Calculated properties

hexagonal AgNiS₂(112̄0) (P6₃/mmc), 5.0 Å slab by PBEsol+DMFT -> largest lasting moment of a d shell in the paramagnet 0.265 μB, largest instantaneous moment of a d shell 1.111 μB, mass enhancement of the quasiparticles 1.357
Heusler TaCo₂Al, Si at the Al position, 1 out of 8 by PBEsol+DMFT -> largest lasting moment of a d shell in the paramagnet 0.486 μB, largest instantaneous moment of a d shell 1.449 μB
tetragonal FeRh₂S₄ (I4₁/amd), Br at the S position, 1 out of 16 by PBEsol+DMFT -> largest lasting moment of a d shell in the paramagnet 1.425 μB, largest instantaneous moment of a d shell 2.218 μB
SrRuFeGe2 (I-4m2) by PBEsol+DMFT -> largest lasting moment of a d shell in the paramagnet 1.774 μB, largest instantaneous moment of a d shell 2.300 μB, mass enhancement of the quasiparticles 3.458
orthorhombic Co₉PdB₄P₂ (Cmme), pair in the middle configuration by PBEsol+DMFT -> largest lasting moment of a d shell in the paramagnet 0.339 μB, largest instantaneous moment of a d shell 1.459 μB
orthorhombic vanadium monoselenide (VSe) (Cmcm), Sn at the vanadium position, 1 out of 16 by PBEsol+DMFT -> largest lasting moment of a d shell in the paramagnet 2.926 μB, largest instantaneous moment of a d shell 3.078 μB
tetragonal Pd₅CdP (P4/mmm) by PBEsol+DMFT -> largest lasting moment of a d shell in the paramagnet 0.014 μB, largest instantaneous moment of a d shell 0.679 μB
H2MnSeO5 (C2/c), Fe substituting for Mn, 1 in 4 by PBEsol+DMFT (remark: not the ground state) -> largest lasting moment of a d shell in the paramagnet 4.846 μB, largest instantaneous moment of a d shell 4.862 μB
A15 triniobium aluminide, Li at the Al position, doped with 25% lithium by PBEsol+DMFT -> largest lasting moment of a d shell in the paramagnet 0.195 μB, largest instantaneous moment of a d shell 1.753 μB
V2CS (R-3m), neutral S vacancy, 28-atom cell by PBEsol+DMFT -> largest lasting moment of a d shell in the paramagnet 0.217 μB, largest instantaneous moment of a d shell 1.811 μB
tetragonal Sr₂MnPt₃Si₄ (P4̄m2) by PBEsol+DMFT -> largest lasting moment of a d shell in the paramagnet 2.399 μB, largest instantaneous moment of a d shell 2.908 μB
cubic WCrMn₄ (F4̄3m), neutral Mn-on-W antisite defect, periodic cell with 24 atoms by PBEsol+DMFT -> largest lasting moment of a d shell in the paramagnet 1.521 μB, largest instantaneous moment of a d shell 2.619 μB